DFT results

According to r2SCAN, LaHfB4 (P6/mmm) has a quadrupole coupling size (Hf) of 802 MHz, a highest NQR line (Hf) of 172 MHz, a field gradient Vzz (B) of 0.34 ×10²¹ V/m², a field gradient's asymmetry (B) of 0.00, a quadrupole coupling size (B) of 0.338 MHz and a highest NQR line (B) of 0.169 MHz.
According to r2SCAN+rVV10, LiCa3Bi2H (lithium calcium bismuth hydride) (#62) has a quadrupole coupling size (H) of 0.0029 MHz and a highest NQR line (H) of 0.0028 MHz.
According to r2SCAN, the Sr-Cu-Zn-Ga compound Sr2Cu4Zn3Ga (#115) has a quadrupole coupling size (Ga) of 1.78 MHz and a highest NQR line (Ga) of 0.892 MHz.
According to r2SCAN+rVV10, Cs3Bi2I6Cl3 (P-3m1) has a quadrupole coupling size (I) of 767 MHz, a highest NQR line (I) of 230 MHz, a field gradient Vzz (Cl) of 10.7 ×10²¹ V/m², a field gradient's asymmetry (Cl) of 0.03, a quadrupole coupling size (Cl) of 21.2 MHz and a highest NQR line (Cl) of 10.6 MHz.
At the r2SCAN level, SrPt2InGe (strontium platinum indium germanide) (#129) shows a quadrupole coupling size (In) of 96.5 MHz, a highest NQR line (In) of 16.1 MHz, a field gradient Vzz (Ge) of -3.43 ×10²¹ V/m², a field gradient's asymmetry (Ge) of 0.00, a quadrupole coupling size (Ge) of 16.3 MHz and a highest NQR line (Ge) of 2.71 MHz.
According to r2SCAN, CaLaRh2As2 (calcium lanthanum rhodium arsenide) (#44) has a quadrupole coupling size (La) of 12.5 MHz and a highest NQR line (La) of 2.68 MHz.
At the r2SCAN level, the Ca-Cu-In compound Ca4CuIn (#15) shows a quadrupole coupling size (In) of 138 MHz and a highest NQR line (In) of 22.2 MHz.
According to r2SCAN, LiSrAs (Pnma) has a quadrupole coupling size (Sr) of 21.1 MHz, a highest NQR line (Sr) of 3.51 MHz, a field gradient Vzz (As) of 3.92 ×10²¹ V/m², a field gradient's asymmetry (As) of 0.09, a quadrupole coupling size (As) of 29.5 MHz and a highest NQR line (As) of 14.8 MHz.
According to r2SCAN+rVV10, CsLaSn2Br8 (cesium lanthanum tin bromide) (#2) has a quadrupole coupling size (La) of 30.2 MHz, a highest NQR line (La) of 6.47 MHz, a field gradient Vzz (Sn) of -13.1 ×10²¹ V/m² and a field gradient's asymmetry (Sn) of 0.28.
According to r2SCAN, Ba1 Cu1 F1 O4 P1 (#19) has a quadrupole coupling size (Cu) of 95.6 MHz, a highest NQR line (Cu) of 47.9 MHz, a field gradient Vzz (P) of -1.30 ×10²¹ V/m², a field gradient's asymmetry (P) of 0.39, a field gradient Vzz (F) of 7.31 ×10²¹ V/m² and a field gradient's asymmetry (F) of 0.40.
According to r2SCAN, the Mn-Cu-Zn compound Mn2CuZn6 (#191) has a quadrupole coupling size (Cu) of 7.92 MHz, a highest NQR line (Cu) of 3.96 MHz, a field gradient Vzz (Zn) of 4.27 ×10²¹ V/m², a field gradient's asymmetry (Zn) of 0.75, a quadrupole coupling size (Zn) of 12.6 MHz and a highest NQR line (Zn) of 3.47 MHz.
According to r2SCAN, the Er-Ni-In compound Er2Ni2In (#65) has a quadrupole coupling size (In) of 251 MHz and a highest NQR line (In) of 41.6 MHz.
At the r2SCAN level, SrNiUS4 (P21/m) shows a quadrupole coupling size (Ni) of 29.1 MHz and a highest NQR line (Ni) of 14.7 MHz.
According to r2SCAN+rVV10, C6H6NBr (#11) has a quadrupole coupling size (Br) of 523 MHz and a highest NQR line (Br) of 262 MHz.
At the r2SCAN level, Ge1 Ru1 Si1 Y2 (#12) shows a quadrupole coupling size (Ge) of 38.6 MHz, a highest NQR line (Ge) of 5.94 MHz, a field gradient Vzz (Si) of 2.52 ×10²¹ V/m² and a field gradient's asymmetry (Si) of 0.19.
At the r2SCAN level, the La-Co-In compound LaCo2In9 (#191) shows a quadrupole coupling size (Co) of 10.0 MHz and a highest NQR line (Co) of 2.14 MHz.
According to r2SCAN+U, CaBiCr2O8 (calcium bismuth chromium oxide) (#22) has a quadrupole coupling size (Bi) of 11.1 MHz and a highest NQR line (Bi) of 1.81 MHz.
According to r2SCAN+U+rVV10, Ge1 I6 Mn1 Rb2 (#1) has a quadrupole coupling size (Ge) of 42.8 MHz and a highest NQR line (Ge) of 7.03 MHz.
According to r2SCAN, the Hf-Nb-Ru compound Hf2Nb2Ru (#139) has a quadrupole coupling size (Nb) of 34.3 MHz, a highest NQR line (Nb) of 5.72 MHz, a field gradient Vzz (Ru) of -4.71 ×10²¹ V/m², a field gradient's asymmetry (Ru) of 0.00, a quadrupole coupling size (Ru) of 52.4 MHz and a highest NQR line (Ru) of 15.7 MHz.
According to r2SCAN, the Ba-Sr-Ag-In compound BaSrAgIn (#38) has a quadrupole coupling size (In) of 164 MHz and a highest NQR line (In) of 26.2 MHz.
According to r2SCAN+rVV10, Tl2CeBr6 (thallium cerium bromide) (#148) has a quadrupole coupling size (Br) of 27.2 MHz and a highest NQR line (Br) of 13.8 MHz.
According to r2SCAN, the Ti-Ir-Ga compound TiIr3Ga2 (#123) has a quadrupole coupling size (Ga) of 6.88 MHz and a highest NQR line (Ga) of 3.44 MHz.
At the r2SCAN level, Sr2InReO6 (strontium indium rhenium oxide) (#14) shows a quadrupole coupling size (In) of 102 MHz, a highest NQR line (In) of 16.9 MHz, a field gradient Vzz (Re) of -17.3 ×10²¹ V/m², a field gradient's asymmetry (Re) of 0.22, a quadrupole coupling size (Re) of 810 MHz and a highest NQR line (Re) of 241 MHz.
At the r2SCAN level, Rb2LiMnH6 (rubidium lithium manganese hydride) (#164) shows a quadrupole coupling size (Li) of 0.319 MHz, a highest NQR line (Li) of 0.159 MHz, a field gradient Vzz (Mn) of -13.2 ×10²¹ V/m², a field gradient's asymmetry (Mn) of 0.00, a quadrupole coupling size (Mn) of 105 MHz and a highest NQR line (Mn) of 31.5 MHz.
According to r2SCAN, the La-Ni compound La3Ni2 (#167) has a quadrupole coupling size (Ni) of 17.8 MHz and a highest NQR line (Ni) of 8.88 MHz.
According to r2SCAN, CaCu3O4 (calcium copper oxide) (#223) has a quadrupole coupling size (Cu) of 6.82 MHz, a highest NQR line (Cu) of 3.70 MHz, a field gradient Vzz (O) of -10.4 ×10²¹ V/m², a field gradient's asymmetry (O) of 0.16, a quadrupole coupling size (O) of 6.43 MHz and a highest NQR line (O) of 1.92 MHz.
At the r2SCAN level, Ni2ZnAs (nickel zinc arsenide) (#14) shows a quadrupole coupling size (As) of 64.4 MHz and a highest NQR line (As) of 35.9 MHz.
At the r2SCAN level, the Mg-Au-Ga compound MgAu4Ga (#65) shows a quadrupole coupling size (Ga) of 7.76 MHz and a highest NQR line (Ga) of 3.88 MHz.
At the r2SCAN level, the La-Co-In compound La2Co2In (#71) shows a quadrupole coupling size (Co) of 23.0 MHz, a highest NQR line (Co) of 4.90 MHz, a field gradient Vzz (In) of 4.16 ×10²¹ V/m², a field gradient's asymmetry (In) of 0.61, a quadrupole coupling size (In) of 77.7 MHz and a highest NQR line (In) of 12.6 MHz.
At the r2SCAN+U level, Br4 Cs2 I2 U1 (#139) shows a quadrupole coupling size (I) of 174 MHz, a highest NQR line (I) of 52.2 MHz, a field gradient Vzz (Br) of 5.85 ×10²¹ V/m², a field gradient's asymmetry (Br) of 0.35, a quadrupole coupling size (Br) of 43.7 MHz and a highest NQR line (Br) of 22.3 MHz.
At the r2SCAN level, the Y-Ni-Pd compound Y8Ni2Pd (#12) shows a quadrupole coupling size (Pd) of 32.9 MHz and a highest NQR line (Pd) of 9.06 MHz.
At the r2SCAN level, Sr2Rh4GaGe3 (strontium rhodium gallium germanide) (#115) shows a quadrupole coupling size (Ga) of 7.87 MHz and a highest NQR line (Ga) of 3.93 MHz.